DFT results

Compound  Symmetry  System  Theory  Remark  Result
additional B atom in a-Ti₃₇Al₂₇C₃₆  -  zero-point energy omitted, average of the model structures  RPBE on rescaled r2SCAN geometries  not checked against measurements; a most stable site has a host atom moved to another place, and a lower one may have been missed; for H in metallic glasses such barriers are mostly above the measured ones; a learned potential made the glass  activation energy of diffusion 2.26 eV
otherwise H-covered Ge(001)-2×1  -  reaction Si2Cl6(g) → Si2Cl5* + Cl* (dissociative adsorption) at the two atoms of one dimer (bare Ge and bare Ge), 2.56 nm² cell  r2SCAN+rVV10  -  length of the new Si-Ge bond in the product 2.39 Å; length of the new Cl-Ge bond in the product 2.19 Å
the reaction Mo(CH2CHCH2)Cp(CO)2* → Mo(cyclo[CCHCHCHCH])(CH2CHCH2)(CO)2* + H* on Mo(111)  -  -  RPBE//rev-vdW-DF2  -  activation barrier from the adsorbed reactant 0.70 eV; energy of the transition state relative to the gas-phase reactant -1.35 eV
dissociation step *CH₂CNCH → *CH₂CN + *CH on the (110) facet of CoSi₂ terminated by both Co and Si  -  -  RPBE//rev-vdW-DF2  -  activation barrier from the adsorbed reactant 1.05 eV
N dangling bond plus added F (two Si back-bonds) near the Si₃N₄/GaN polar-face interfaces  -  1.8 Å into amorphous Si₃N₄ from interface 2 (N face, (0001̄), of GaN)  HISS  one site in one model; a lower structure may be missing; the passivant doesn't stay bonded at the defect; the defect moves or rebonds away from this site; the same calculation in HSE06 missed its lab check  transition level above valence band of GaN (-1/-2) 2.18 eV
added Sb atom in a-SiBCN (8% H)  -  lowest-energy site per supercell, averaged over supercells  DFT-r2SCAN  not checked against measurements; the glass is a bond-switching model; the guest binds to a flaw of the glass in some cells; inside a band  transition level above valence band (+4/+3) -1.37 eV
the reaction ZrCp2Cl2* + H* → ZrCpCl2* + CpH* on Si-terminated ZrSi2(021) (axes c < a < b)  -  -  optB88-vdW//rev-vdW-DF2  this method puts whole depositions too far uphill  reaction energy (each species adsorbed separately) -0.73 eV
Hf  P63/mmc  dissolved Cr  RPBE on r2SCAN geometries  the same calculation in r2SCAN missed its lab check on differences between solutes  equilibrium activation energy of diffusion by vacancies, from its most stable site 3.01 eV
amorphous In-Ga-Zn oxide (In:Ga:Zn = 1:1:2)  -  O atom (of a hydroxyl; neighbours Zn at 2.00 Å (which has 4 O), Zn at 2.03 Å (4 O), Zn at 2.11 Å (4 O); H at 0.986 Å; 0.99 Å from the defect) at interstitial H (charge -1; as a hydroxyl; nearest metals Zn at 2.4 Å, Zn at 2.5 Å, Zn at 2.5 Å, Ga at 2.5 Å and Zn at 2.9 Å)  LAK on r2SCAN geometries  such values missed their lab check; a learned potential made the glass; it may ionize in a larger cell; metals trap two of the electrons, and in HSE06 such forms are almost never as stable as charge +1  quadrupole coupling C_Q of ¹⁷O -4.54 MHz; field-gradient asymmetry η 0.27
rhombohedral zinc indium gallium oxide (ZnInGaO₄)  R3m, #160  Zr dopant on an In site (Zr_In), modeled as ordered, q = +1 defects at 1E20/cm³, no phonon scattering by electrons or holes  r2SCAN + T-matrix and Boltzmann transport  this method missed its lab check on dopants that give free carriers; the defect's scattering is probably a little low; the change in the bonds probably reaches beyond the atoms calculated; the real, disordered material conducts heat much less well  mean phonon-defect scattering rate from the force-constant change alone (0.5 THz) 0.0032 ns⁻¹; mean phonon-defect scattering rate from the force-constant change alone (1 THz) 0.050 ns⁻¹; mean phonon-defect scattering rate from the force-constant change alone (1.5 THz) 0.29 ns⁻¹; mean phonon-defect scattering rate from the force-constant change alone (2 THz) 6.1 ns⁻¹
B interstitial near the SiO₂/Si₃N₄ interface  -  1.1 Å into the amorphous Si3N4 from interface 2, bonded to 1 N + 2 O at charge +3, bonded to 1 N + 1 O + 1 Si at charge -1  DFT-HSE06  one site in one model; a metastable level; includes a wider rearrangement of the stack; not converged with the cell's size; this method missed its lab check  transition level above valence band of amorphous Si3N4 (0/-1) 1.05 eV; transition level below conduction band of amorphous Si3N4 (0/-1) 3.40 eV; transition level above valence band of amorphous SiO2 (0/-1) 3.38 eV; transition level below conduction band of amorphous SiO2 (0/-1) 4.09 eV
a CuInP2S6-type monolayer of CuBiP2S6  -  relaxed from a polar start, dipole pointing up  r2SCAN+rVV10  -  lattice constant 6.250 Å